DFT results

r2SCAN run on NiAlGe(110) surface in F-43m, #216, film 7.9 angstroms in thickness finished: surface energy σ = 1.56 J/m2